| Compound | Symmetry | System | Functional | Calculated VBM–CBM gap [eV] |
|---|---|---|---|---|
| BaPtO3 | Cmcm | - | GW (G0W0 from r²SCAN) | 2.15 |
| ordered MoVS$_{0.5}$Te$_{3.5}$ | No. 156 | uniaxial ε_[0001] = +1%, ε$_{⊥}$ = 0 | HSE06+D3(BJ) | 0.00 |
| CsLiAg4Bi2 | P3m1 | - | DFT (PBEsol) | 0.00 |
| GaSe$_{2}$ | No. 1 | uniaxial ε_[100] = +2.4%, ε$_{⊥}$ = 0 | hybrid DFT (HSE06) | 1.50 |